Simulation summary

a free-standing (001) film of 6 cation layers cut from polar orthorhombic (Pca21) ZrO2, polar axis c, with 2 × (O added as a peroxide) on each face per 27 Å² cell, faces named by its polarization as cut by r²SCAN+rVV10 (remark: not checked against measurements; the film left that phase as it relaxed, and what it became depends on the search) → excess energy per surface area (mean of both faces, relative to the crystal and free O2 at 0 K) 1.992 J/m², energy relative to the bulk monoclinic (P21/c) phase and free O2 at 0 K 588.0 meV per cation, vacuum level at the polarization's positive face minus that at its negative face -0.01 eV
substrate-free Hf<sub>0.5</sub>Zr<sub>0.5</sub>O<sub>2</sub> film with a thickness of 8 cation layers, cut parallel to the (001) plane of the polar Pca21 crystal, polar axis c, Hf and Zr in alternate planes, bare, faces named by its polarization as cut by PBEsol on r²SCAN+rVV10 geometries (remark: not checked against measurements; the film left that phase as it relaxed, and what it became depends on the search) → excess energy per surface area (mean of both faces, relative to the crystal) 1.629 J/m², energy relative to the bulk monoclinic (P21/c) phase 391.9 meV per cation, vacuum level at the polarization's positive face minus that at its negative face -0.14 eV
substrate-free HfO<sub>2</sub> film with a thickness of 8 cation layers, cut parallel to the (011) plane of the polar Pca21 crystal, polar axis c, with 3 × (O added as a peroxide) on each face per 37 Å² cell by r²SCAN on r²SCAN+rVV10 geometries (remark: not checked against measurements; includes the effect of the field from its faces' net charge) → excess energy per surface area (mean of both faces, relative to the crystal and free O2 at 0 K) 2.508 J/m², energy relative to the bulk monoclinic (P21/c) phase and free O2 at 0 K 788.4 meV per cation